Calculated properties

With r2SCAN, we obtain for full-Heusler TiNi₂Sn an electronic density of states near the Fermi level (within about 0.2 eV) of 0.615 states/eV per atom and an average Fermi velocity of 3.357 10⁵ m/s.
Calculations on LaNi₂P₂ (I4/mmm) (at 2.5 GPa) with HSE06 yield an electronic density of states near the Fermi level (within about 0.2 eV) of 0.270 states/eV per atom.
With vdW-DF-C09, we obtain for Mg₂YAg (F-43m) an electronic density of states near the Fermi level (within about 0.2 eV) of 0.585 states/eV per atom and an average Fermi velocity of 4.116 10⁵ m/s.
Calculations on TiZrSi2 (C2/m) with r2SCAN yield an electronic density of states near the Fermi level (within about 0.2 eV) of 0.499 states/eV per atom, an average Fermi velocity of 4.640 10⁵ m/s, a direction-averaged ωp of 5.163 eV and a direction-averaged ρλ of 11.41 10⁻¹⁶ Ω m².
Calculations on Ga₃NAs₂ (P3m1) (+2.4% biaxial strain in the (10-10) plane) with rev-vdW-DF2 yield an electronic density of states near the Fermi level (within about 0.2 eV) of 0.100 states/eV per atom.
Calculations on MgSn (Pm-3m) with vdW-DF3-opt2 yield an electronic density of states near the Fermi level (within about 0.2 eV) of 0.485 states/eV per atom.
Calculations on NiCuPb₂ (P-3m1) with PBEsol yield an electronic density of states near the Fermi level (within about 0.2 eV) of 0.539 states/eV per atom, an average Fermi velocity of 7.197 10⁵ m/s, a G_VRH of 34.47 GPa, a polycrystalline Young's modulus (Hill) of 91.43 GPa, a single-crystal elastic constant C11 of 120.6 GPa and a single-crystal elastic constant C12 of 68.50 GPa.
Calculations on PtTe (P6₃/mmc) with optB88-vdW yield an electronic density of states near the Fermi level (within about 0.2 eV) of 0.608 states/eV per atom and an average Fermi velocity of 5.985 10⁵ m/s.
With HSE03+SOC, we obtain for LuNi₂Si₂ (I4/mmm) (+2% uniaxial strain along [100]) an electronic density of states near the Fermi level (within about 0.2 eV) of 0.419 states/eV per atom, an elastic strain energy of 3.217 meV atom⁻¹ and a uniaxial stress (tension positive) of 3.728 GPa.
With LDA, we obtain for Nb₄InC₂S (P-6m2) an electronic density of states near the Fermi level (within about 0.2 eV) of 0.416 states/eV per atom.
Calculations on Sc2RuCo (Fm-3m) with LDA yield an electronic density of states near the Fermi level (within about 0.2 eV) of 0.531 states/eV per atom and an average Fermi velocity of 5.876 10⁵ m/s.
Calculations on YbCo2 (Fd-3m) (+3% biaxial strain in the (001) plane, other dimensions held) with r2SCAN yield an electronic density of states near the Fermi level (within about 0.2 eV) of 1.586 states/eV per atom, a spin polarization around the Fermi energy of -82.08 %, a largest local spin magnetic moment μ_spin of 1.782 Bohr magnetons, an elastic strain energy of 15.80 meV atom⁻¹ and a direction-averaged in-plane stress σip (positive for tension) of 5.244 GPa.
With OFR2, we obtain for AuZn₂Ge (P6₃/mmc) an electronic density of states near the Fermi level (within about 0.2 eV) of 0.384 states/eV per atom.
Calculations on Ir₂Ni (P-3m1) (-1% uniaxial strain along [11-20]) with r2SCAN+rVV10 yield an electronic density of states near the Fermi level (within about 0.2 eV) of 1.079 states/eV per atom, an average Fermi velocity of 4.492 10⁵ m/s, a spin polarization around the Fermi energy of -23.23 %, a largest local spin magnetic moment μ_spin of 0.529 Bohr magnetons, an elastic strain energy of 2.145 meV atom⁻¹ and a uniaxial stress (tension positive) of -5.408 GPa.
Calculations on LaScNi₄In₂ (P-6m2) with PBEsol yield an electronic density of states near the Fermi level (within about 0.2 eV) of 0.696 states/eV per atom, a G_VRH of 33.90 GPa, a polycrystalline Young's modulus (Hill) of 91.19 GPa, a single-crystal elastic constant C11 of 164.0 GPa, a single-crystal elastic constant C12 of 102.5 GPa and a single-crystal elastic constant C13 of 65.08 GPa.
Calculations on Sc₂ZnGa (P4/mmm) with HSE06 yield an electronic density of states near the Fermi level (within about 0.2 eV) of 0.450 states/eV per atom and an average Fermi velocity of 5.157 10⁵ m/s.
Calculations on W₂TiSiC₄ (P3m1) (+2% biaxial strain in the (0001) plane, other dimensions held) with HISS yield an electronic density of states near the Fermi level (within about 0.2 eV) of 0.369 states/eV per atom, an elastic strain energy of 15.64 meV atom⁻¹ and a direction-averaged in-plane stress σip (positive for tension) of 10.01 GPa.
With HSE06, we obtain for Au₂Ag₂In (C2/m) an electronic density of states near the Fermi level (within about 0.2 eV) of 0.239 states/eV per atom.
Calculations on delta-HfN (+3.6% shear strain between [001] and [110]) with r2SCAN yield an electronic density of states near the Fermi level (within about 0.2 eV) of 0.291 states/eV per atom, an average Fermi velocity of 11.13 10⁵ m/s, an elastic strain energy of 6.191 meV atom⁻¹ and a shear stress of 4.632 GPa.
Calculations on ZrNbN2 (Pmmn) with LDA yield an electronic density of states near the Fermi level (within about 0.2 eV) of 0.418 states/eV per atom.
Calculations on Hf₂CS MAX phase with revTPSS yield an electronic density of states near the Fermi level (within about 0.2 eV) of 0.180 states/eV per atom.
Calculations on 1T-VS2 (P-3m1) (+2.25% shear strain between [11-20] and [0001]) with rVV10 yield an electronic density of states near the Fermi level (within about 0.2 eV) of 0.571 states/eV per atom, an average Fermi velocity of 3.074 10⁵ m/s, a spin polarization around the Fermi energy of 3.59 %, a largest local spin magnetic moment μ_spin of 0.566 Bohr magnetons, an elastic strain energy of 0.419 meV atom⁻¹ and a shear stress of 0.340 GPa.
Calculations on Ti₃W₂Zn (Cmmm) with r2SCAN yield an electronic density of states near the Fermi level (within about 0.2 eV) of 0.910 states/eV per atom, a direction-averaged ωp of 4.810 eV and a direction-averaged ρλ of 8.589 10⁻¹⁶ Ω m².
Calculations on AuAg₄ (I4/m) (at 2.5 GPa) with r2SCAN+SOC yield an electronic density of states near the Fermi level (within about 0.2 eV) of 0.249 states/eV per atom.
With rev-vdW-DF2, we obtain for Nb₂CSi (Pmn2₁) an electronic density of states near the Fermi level (within about 0.2 eV) of 0.365 states/eV per atom.
Calculations on MgTiCu2Ga2 (P-3m1) with PBEsol yield an electronic density of states near the Fermi level (within about 0.2 eV) of 0.333 states/eV per atom, a G_VRH of 58.33 GPa, a polycrystalline Young's modulus (Hill) of 145.4 GPa, a single-crystal elastic constant C11 of 238.0 GPa, a single-crystal elastic constant C12 of 82.44 GPa and a single-crystal elastic constant C13 of 36.22 GPa.
Calculations on Cu3Au-type Ni₃Sn with PBEsol yield an electronic density of states near the Fermi level (within about 0.2 eV) of 0.693 states/eV per atom, an average Fermi velocity of 1.484 10⁵ m/s and a direction-averaged ρλ of 28.55 10⁻¹⁶ Ω m².
Calculations on In₃AuSb₄ (I-42m) with r2SCAN yield an electronic density of states near the Fermi level (within about 0.2 eV) of 0.502 states/eV per atom.
With PBEsol+SOC, we obtain for Zr₃Cd (Pm-3m) an electronic density of states near the Fermi level (within about 0.2 eV) of 0.920 states/eV per atom and an average Fermi velocity of 2.879 10⁵ m/s.
Calculations on Hf₄In₂CO (P-3m1) (on the lattice of Ti4In2CO) with r2SCAN yield an electronic density of states near the Fermi level (within about 0.2 eV) of 0.386 states/eV per atom.
Calculations on epsilon-Ti₂N (-1.5% uniaxial strain along [110]) with PBEsol yield an electronic density of states near the Fermi level (within about 0.2 eV) of 0.481 states/eV per atom, an elastic strain energy of 3.492 meV atom⁻¹ and a uniaxial stress (tension positive) of -6.187 GPa.
With HSE06, we obtain for HfMo₅Ga₂ (P-4m2) an electronic density of states near the Fermi level (within about 0.2 eV) of 0.411 states/eV per atom, a G_VRH of 96.16 GPa, a polycrystalline Young's modulus (Hill) of 251.9 GPa, a single-crystal elastic constant C11 of 419.5 GPa, a single-crystal elastic constant C12 of 128.4 GPa and a single-crystal elastic constant C13 of 124.1 GPa.